DFT results

Crystal	Space group	System	Method	Remark	Result
Si2H6 adsorbate on a tetragonal MoSi2(112) slab with Si termination and a pre-existing F adlayer of 14.5 atoms nm⁻²	-	A = 1.24 nm²	optB88-vdW//rev-vdW-DF2	the same calculation in rev-vdW-DF2 missed its lab check on clean surfaces; the surface itself rearranges; the layer rearranges into a lower form than its reference; may include a further rebuilding of the surface	E_ads (negative if bound) -0.62 eV; change in adsorption energy relative to the clean surface (positive = weaker binding) -0.16 eV
parallel bilayer of MoSi2N4 with its upper layer shifted 1/6 of the cell's long diagonal from AbBcBbA AbBcBbA stacking	-	at -2% biaxial strain, sites lettered from the bottom, anions in capitals, AbBcBbA BcCaCcB is at 1/3	r²SCAN+rVV10	not checked against measurements	energy relative to AbBcBbA BcCaCcB stacking 32.98 meV per unit cell; interlayer distance between facing atomic planes 3.222 Å; potential step (top vacuum minus bottom vacuum) 21.6 mV
single F atom adsorbed on Ir(110)	-	-	GGA-PBEsol	-	shortest interatomic distance to Ir at the top of the lowest hopping barrier 2.01 Å; elevation above the unadsorbed surface's outermost atom at the activated state of the easiest hop 1.77 Å; q_Bader at the saddle point of the easiest hop -0.58 e; abs(ms) of the adatom from Hirshfeld partitioning, saddle point of the lowest-barrier hop 0.00 μ_B
HF-induced splitting of Si(GeH3)(OH)2-GeH3 (SiGe model cluster) at its Si–Ge bond under aqueous conditions	-	associative pathway, 2 additional explicit waters, etchant concentration 1 mol/L	r²SCAN-D4/SMD//B3LYP-D4	this method missed its lab check	complexation free energy at 25 °C (reactant complex minus separated reactants) 13.2 kJ mol⁻¹; Gibbs energy change at 25 °C on going from the separated reactants to transition state 1 (Si-F formation accompanied by 2 H transfers) 49.2 kJ mol⁻¹; ΔG(INT1, adduct) at 25 °C relative to separated reactants 42.8 kJ mol⁻¹; ΔG(isolated reactants → transition state 2) for cleavage of the Si–Ge bond at 25 °C 56.7 kJ mol⁻¹; ΔG(IM2) relative to isolated reactants (bond cleaved, new group on central atom, T = 25 °C) 44.2 kJ mol⁻¹; Gibbs free energy change from the separated reactants to the product complex at 25 °C -95.1 kJ mol⁻¹
C	Fd-3m	Si on C's site next to interstitial H, net spin 0 μB at charge +1 and 1 μB at charge 0, in a metastable form at charge +1	DD-r²SCAN	the pair isn't bound at some charges; such values missed their lab check	E(q = +1, Req of q = 0) − E(q = +1, Req of q = +1) 0.60 eV; E(q = 0, Req of q = +1) − E(q = 0, Req of q = 0) 2.28 eV
Ge-Si bond oxidation of the SiGe model cluster GeH3-SiH3 by aqueous peroxyacetic acid/HF	-	3 more explicit waters, c(etchant) = 1 mol/L, etchant preassembled, oxidation in one step	PBE0-D3(BJ)/SMD//B3LYP-D4	this method missed its lab check	complexation free energy at 25 °C (reactant complex minus separated reactants) 25.7 kJ mol⁻¹; GTS − G_reactants (separated reactants) for forming Ge-O and Si-O, breaking Ge-Si and O-O and transferring H, at 25 °C 104.1 kJ mol⁻¹; Gibbs free energy change from the separated reactants to the product complex at 25 °C -396.5 kJ mol⁻¹
clean (10-10) surface of AlN	-	Co atom (bonded to 7 C, and to Al of the surface) of intact adsorbed CoCp(CO)2, adsorbed at a surface density of 1.08 × 10¹⁴ per cm²	r²SCAN on r²SCAN+rVV10 geometries	-	Co Bader charge (ground state) 0.38 e; Bader charge on core-ionised Co, counting the hole's positive charge 0.31 e; Bader electrons gained by the adsorbate upon core-hole creation (overestimates the charge transfer) 0.31
half-reaction [TiCl3(OH)(H2O)2](aq) + H⁺(aq) + e⁻ ⇌ [TiCl3(H2O)3](aq)	-	-	LC-ωPBE-D3(BJ)/SMD//B3LYP-D4 with no outer waters	the same calculation in ωB97M-V/SMD missed its lab check; the method's mean absolute error on like measurements is 0.44 V	standard reduction potential vs. SHE 0.59 V
4H-carborundum	P63mc	complex formed by the carbon vacancy and fluorine on the carbon site, C(k) and C(k) sites, total magnetization 1 μ_B (q = 0) and 0 μ_B (q = -1)	DD-r²SCAN	-	(0/−) charge transition level above the VBM 2.41 eV; (0/−) charge transition level below the CBM 1.10 eV
the reaction Si3H8* → SiH3SiH2* + SiH3* on Co/Si-terminated CoSi(100) precovered with 3.2 Me-amd per nm²	-	1.56 nm² cell, Me-amd: N,N'-dimethylacetamidinate	rev-vdW-DF2	this method missed its lab check on clean surfaces' barriers; the layer has a lower arrangement that the search missed; the barrier may be far too high, as the path may not begin at the reactant's lowest pose; the barrier may be too low, as DFT didn't follow the whole path	ETS − E(separately adsorbed products) 2.40 eV; apparent activation energy relative to the gas-phase reactant 0.93 eV
a single Ir adatom at a B step (with a triangular microfacet) of Zr(0001)	-	-	transition-state theory on r²SCAN+rVV10 with PBEsol's prefactor	this method missed its lab check on barriers; the slab's magnetism may be an artefact	k_terrace per path for hopping (T = 25 °C) 1.9e+06 s⁻¹; k_terrace per path for hopping (T = 100 °C) 3.4e+07 s⁻¹; k_terrace per path for hopping (T = 250 °C) 8.7e+08 s⁻¹; k_terrace per path for hopping (T = 400 °C) 5.3e+09 s⁻¹
NiSi (nickel monosilicide)	Pnma	carbon trapped by the nickel vacancy, C neighbouring 4 Si and 1 Ni, vacancy creation included, C from CH4 precursor giving off H2, Ni removed to its elemental phase	PBEsol on rescaled r²SCAN geometries	not checked against measurements	solution energy without ZPE correction 4.82 eV; energy of dissolution (r2SCAN ZPVE included) 4.28 eV
zinc blende indium monophosphide	F-43m	complex formed by carbon on the phosphorus site and carbon on the phosphorus site, charge +1, spin 1/2, about Cs symmetry, nucleus: In with 1 C at 2.35 Å, 2 P at 2.61 Å and 1 In at 3.08 Å, 3.75 Å from the atom with the most spin	r²SCAN on HSE06 geometries	this charge is never the stable one; the isotropic part lacks core polarization; in a test radical the isotropic part was over 25% off the all-electron value	¹¹⁵In isotropic hyperfine constant 919 MHz; axial hyperfine parameter b for indium-115 (with A∥ = a + 2b) 31.2 MHz
gas-phase ion-pair formation e⁻ + MgH(NEt2) → Mg(NEt2)⁺ (rearranged) + H⁻ + e⁻	-	-	B2GP-PLYP-D3(BJ)//ωB97X-D3(BJ)	not checked against measurements	minimum energy thermochemically required for the reaction at 0 K 8.98 eV
O interstitial near the amorphous Al2O3/amorphous InGaZn4O7 interface	-	0.7 Å into the amorphous Al2O3 from interface 1, bonded to 1 Al + 3 Zn at charge +1, bonded to 1 Al + 1 Ga + 1 Zn at charge -2	HISS	one site in one model; the defect moves or rebonds away from this site; not converged with the cell's size; its depth differs with its charge; the same calculation in HSE06 missed its lab check	effective correlation energy U (negative for negative-U behavior), charge state 0 0.73 eV
amorphous In-Ga-Zn oxide (In:Ga:Zn = 10:1:1)	-	In atom (bonded to 4 O and 1 H; to 4 O without the defect; 2.24 Å from the defect) at an O vacancy holding one H (charge -1; as H on metal; the missing O was bonded to 3 In; nearest metals In at 1.8 Å, In at 2.2 Å, In at 2.2 Å, In at 2.9 Å and In at 3.6 Å)	r²SCAN	such values missed their lab check, which had only other elements; a learned potential made the glass; it may ionize in a larger cell; metals trap two of the electrons, and in HSE06 such forms are almost never as stable as charge +1	¹¹⁵In NMR quadrupolar coupling parameter C_Q 229 MHz; EFG asymmetry parameter η 0.38
H interstitial in an amorphous In-Sn mixed oxide (In:Sn = 5:1 by moles of metal)	-	model 2 (155 atoms/cell), Fermi level at EC, reservoir ½H2	DD-PBE0	a learned potential made the glass; not checked against measurements; corrected for the glass's own relaxation	formation energy of the most favorable site in the +1 charge state -1.59 eV
gaseous WH2(O)Cl2	-	-	ωB97X-D3(BJ)	-	dipole moment 0.75 D
monoclinic ZrO2	P21/c	Ga on Zr's site next to interstitial F, charge -1, spin 1/2, about C1 symmetry, nucleus: O with 1 O at 2.07 Å and 3 Zr at 2.22 to 2.27 Å, part of the defect and with the most spin	r²SCAN on HSE06 geometries	this charge is never the stable one; in a test radical the isotropic part was over 25% off the all-electron value	Fermi contact hyperfine coupling a_iso of ¹⁷O -88.4 MHz; A_dip(¹⁷O) (A∥ = A_iso + 2A_dip) -95.3 MHz
single H atom adsorbed on Hf(0001)	-	-	RPBE	the same calculation in r2SCAN+rVV10 missed its lab check on barriers; the slab's magnetism may be an artefact	ΔE_hop, easy direction 0.274 eV
bare ruthenium (0001) substrate	-	band of the skeletal bend at N bonded to two C and two Ru (mixed with the rock of CH3 bonded to N; symmetric Ru-N stretch of N bonded to two C and two Ru; the highest in wavenumber of 3 such; one mode per cell) at the reacting site before the step NMe2* → MeN=CH2* + H* (earlier: NMe2 is adsorbed alone), simulation cell of 1.0 nm²	r²SCAN+rVV10	such values missed their lab check in r2SCAN+rVV10	vibrational frequency in the harmonic approximation 516 cm-1; harmonic frequency with H replaced by D 439 cm-1
bare α-quartz SiO2(0001), closed by siloxane bridges	-	Hf atom (in Cl3Hf; bonded to 3 Cl, and to 3 O of the surface) of the adsorbed product of the step HfCl4 → HfCl3* + Cl*, coverage 0.70 per nm²	r²SCAN ΔSCF on r²SCAN+rVV10 geometries	not checked against measurements; the product may have lower forms; less sure for a transition metal in a compound	Hf 4f7/2 binding energy shift relative to Hf bonded to 4 Cl in gas-phase HfCl4 -1.21 eV; initial-state contribution to the hafnium 4f7/2 chemical shift from hafnium with 4 bonded chlorine neighbours in HfCl4 vapour -0.48 eV; final-state contribution to the Hf 4f7/2 core-level shift relative to Hf bonded to 4 Cl in gas-phase HfCl4 -0.73 eV
LiF(100)	-	ligand transfer F* + SiHCl3 → Cl* + SiHFCl2, which hands Cl to a top Li atom (originally bonded to 5 F), 1.18 nm² cell	transition-state theory on ωB97M-V//r²SCAN+rVV10	r2SCAN+rVV10 missed its lab check on barriers; the saddle may be that of another motion	lg(r/s⁻¹) per free surface site at 150 °C, starting from the gas at a pressure of 1 Torr -5.4; lg(r/s⁻¹) per free surface site at 250 °C, starting from the gas at a pressure of 1 Torr -4.2; lg(r/s⁻¹) per free surface site at 350 °C, starting from the gas at a pressure of 1 Torr -3.3; common logarithm of the elementary-step rate constant in s⁻¹ at 150 °C, referenced to the adsorbed state 2.0; common logarithm of the elementary-step rate constant in s⁻¹ at 250 °C, referenced to the adsorbed state 3.9; common logarithm of the elementary-step rate constant in s⁻¹ at 350 °C, referenced to the adsorbed state 5.2
ordered Hf0.5Zr0.5O2	Pc	complex formed by scandium on the hafnium site and fluorine on the oxygen site, polar orthorhombic phase, Hf and Zr in alternate (001) planes, charge -1, spin 1/2, on the O site with 2 Hf and 1 Zr at a mean 2.11 Å, about C1 symmetry, nucleus: O with 2 Hf at 2.03 to 2.16 Å and 1 Zr at 2.12 Å, 3.51 Å from the atom with the most spin	r²SCAN on HSE06 geometries	in a test radical the isotropic part was over 25% off the all-electron value	Fermi contact hyperfine coupling a_iso of ¹⁷O -23.1 MHz; A_dip(¹⁷O) (A∥ = A_iso + 2A_dip) -3.41 MHz
amorphous In-Zn-O with In:Zn = 1:1	-	O atom (bonded to 1 In and 2 Zn; 3.20 Å from the defect) at interstitial H (charge -1; as H on metal; nearest metals Zn at 1.6 Å, Zn at 1.7 Å, In at 3.3 Å, Zn at 3.5 Å and In at 3.6 Å)	r²SCAN	such values missed their lab check; a learned potential made the glass; usually not the lowest form at this charge	¹⁷O NMR quadrupolar coupling parameter C_Q 5.08 MHz; EFG asymmetry parameter η 0.46
Co(tmeda)Cl2* + Si* → Co(tmeda)Cl* + SiCl* over Co(0001)	-	tmeda: tetramethylethylenediamine	harmonic transition-state theory on r²SCAN+rVV10//rev-vdW-DF2	the same calculation in rev-vdW-DF2 missed its lab check on barriers; a bond is so stretched that an adsorbate may be little more than its pieces; close to its periodic image, so may depend on the cell's size; only an estimate, as no saddle converged; further bonds break past the saddle	log10 of the forward rate constant in s⁻¹ at 200 °C, per site at unit coverages 6.2; log10 of the forward rate constant in s⁻¹ at 300 °C, per site at unit coverages 7.4; log10 of the forward rate constant in s⁻¹ at 400 °C, per site at unit coverages 8.3
amorphous phase of SnO2	-	one H2 molecule	transition-state theory on rev-vdW-DF2 on r²SCAN+rVV10 geometries	not checked against measurements; a learned potential made the glass; for the intact gas, which may also react with the glass; uncertain by an order of magnitude or more; a real film may be far more permeable; in some cells a lower path may be missing	log10 permeability in mol/(m s Pa) at 25 °C (dilute-gas limit, median of 5 cells) -50.4; log10 permeability in mol/(m s Pa) at 200 °C (dilute-gas limit, median of 5 cells) -36.8; log10 permeability in mol/(m s Pa) at 400 °C (dilute-gas limit, median of 5 cells) -29.9
ordered Mg0.5Zn0.5Se	P-4m2	ruthenium in an interstitial position, ordered alloy, at the chemical-potential limit that minimizes the defect formation energy, μ_Ru = 0 eV referenced to the element	r²SCAN+rVV10 with HSE06 band edges	a lower state may be missing; the defect may not keep this charge in a larger cell; not checked against measurements	defect formation energy at the valence band maximum (q = -2) 9.68 eV
VSi2 (vanadium disilicide)	P6222	oxygen trapped by the silicon vacancy, O coordinated by 1 Si and 2 V	r²SCAN	rough, from a coarse k-mesh	relaxation volume ΔV_rel 1.8 Å³
Cl* on Si-terminated NiSi2(111) with I preadsorbed at a coverage of 6.1 nm⁻²	-	A = 1.15 nm²	rev-vdW-DF2	-	Bader charge on the adsorbate (net) -0.73 e; work function shift upon adsorption -0.03 eV; highest harmonic vibrational frequency of the adsorbate 324 cm-1
ordered AlSb0.75As0.25	P-43m	copper in an interstitial position, chemically ordered alloy	HSE	a lower state may be missing; this method missed its lab check	highest thermodynamically stable charge state 1 e; lowest stable charge state 0.00 e
a-InGaZnO4 model prepared by cooling at 270 K/ps	-	Ga atom (bonded to 4 O; 3.47 Å from the defect) at an O vacancy with one H 3.5 Å away (charge -1; as H on metal; the missing O was bonded to 1 In and 3 Zn; the metals nearest to the vacant site are In at 1.6 Å, In at 1.8 Å, Zn at 2.0 Å, Zn at 3.6 Å and In at 3.9 Å)	LAK on r²SCAN geometries	such values missed their lab check; a learned potential made the glass; metals trap two of the electrons, and in HSE06 such forms are almost never as stable as charge +1; includes a lasting rearrangement of the glass	C_Q (e²qQ/h) of ⁷¹Ga -10.8 MHz